| Compound | Space group | Case | Method | Remark | Result |
|---|---|---|---|---|---|
| Sr4CaB3N6 | No. 229 | O_N, 1 in every 12 substituted | DFT-r2SCAN | - | ΔE_sub -2.3 eV |
| SiC2N4 | No. 224 | Rh_Si, 1 in every 8 substituted | DFT-PBEsol | - | total magnetization of the cell 1 μB; highest spin magnetic moment among all atomic sites 0.499 μB |
| ZrSiS4 | No. 10 | - | rVV10 | - | shear modulus (VRH average) 21.38 GPa; Young's modulus (Voigt–Reuss–Hill average) 54.36 GPa; ΔE_mix vs. P-3m1 SiS2 and P-3m1 ZrS2 130.1 meV per atom; νH 0.271 |
| Zr6PtPd | No. 139 | - | DFT-HSE06 | - | N(E) within ~0.2 eV of EF 0.631 states/eV per atom |
| Pd3AsSe | No. 12 | (100) face, d_slab = 15.3 Å | DFT-PBEsol | - | surface energy σ 0.6 J m⁻² |
| ordered GaSe0.5S0.5 | No. 6 | atomically thin sheet, N = 2 layers | r²SCAN+D3(BJ) | doubtful | me* 0.39 m0 |
| HfN | P63/mmc | neutral Hf vacancy, 36-atom cell | DFT-r2SCAN | - | N(E) within ~0.4 eV of EF 0.231 states/eV per atom |
| AgSbS | No. 62 | (100) face, d_slab = 12.3 Å | DFT-PBEsol | - | surface energy σ 0.3 J m⁻² |
| FePt8 | - | (100) film, about 8 Å thick ({110} on the underlying cubic axes), with Pd for the outermost Pt | DFT-PBEsol | - | avg. NN distance rNN 2.665 Å; out-of-plane distance between the outermost atoms 6.759 Å; distance from a substituted site to the nearest host atom in the film 2.620 Å |
| Pd6SnTe2 | No. 107 | - | optB88-vdW | - | N(E) within ~0.2 eV of EF 0.414 states/eV per atom |
| MnCoSn4 | - | (100) slab, around 10 Å in thickness | DFT-PBEsol | - | electron work function 4.3 eV |
| Sr4Pt2Au | R-3m | Ga substituting for Pt, 12.5% Ga | DFT (LDA) | - | N(E) within ~0.4 eV of EF 0.575 states/eV per atom |
| Ca2CuZn4Ge3 | No. 21 | - | DFT (LDA) | - | N(E) within ~0.4 eV of EF 0.256 states/eV per atom |
| MgB4 | Pnma | - | DFT-r2SCAN | - | calculated band gap Eg 0.4 eV |
| MnCo2Ge | No. 123 | neutral Ge_Co, supercell size: 32 atoms, reference: pure elements | DFT-r2SCAN | - | energy of formation 1.4 eV |
| PtSi2 | No. 58 | (110) face, d_slab = 12.3 Å | DFT-HSE06 | doubtful: it includes the strain energy of another functional's geometry | surface energy σ 1.4 J m⁻² |